DFT results

ordered In0.5Al0.5N [P3m1] by PET-MAD-S 1.6 (machine-learned potential) → Voigt–Reuss–Hill shear modulus 83.53 GPa, VRH-averaged elastic modulus E 215.4 GPa, elastic modulus C11 283.1 GPa, elastic modulus C12 115.4 GPa, elastic modulus C13 96.80 GPa, elastic modulus C33 353.9 GPa
GeSiN2O [Cm] by LDA (remark: doubtful: it includes the strain energy of another functional's geometry) → formation enthalpy -1.41 eV atom⁻¹
niobium molybdenum rhenium sulfide NbMo2ReS8 [P3m1] by rev-vdW-DF2 → formation enthalpy -0.92 eV atom⁻¹
rubidium nitride RbN2 [I4/mmm], on the lattice of CsN2 by PET-OMAD-S (machine-learned potential) (remark: without LO-TO splitting) → ω_max(Γ) 1896 cm^-1
barium titanium oxide BaTiO3 [C222_1], +1% uniaxial strain along [001] by GGA-PBE → reciprocal of the direction-averaged inverse hole effective mass 1.813 m_0, energy difference ΔE with respect to the unstrained lattice 0.858 meV atom⁻¹, tension-positive uniaxial stress 2.204 GPa
sodium bismuth sulfide NaBiS2 [I4_1/amd], +1% biaxial strain in the (001) plane by GGA-PBEsol → average electron effective mass 0.15 m_0
copper indium tungsten oxide CuInW2O8 [P2] by r²SCAN → average electron effective mass 2.01 m_0
lithium strontium nitride Li4SrN2 [I4_1/amd], -1% biaxial strain in the (001) plane by PBEsol+D3(BJ) → reciprocal of the direction-averaged inverse hole effective mass 3.972 m_0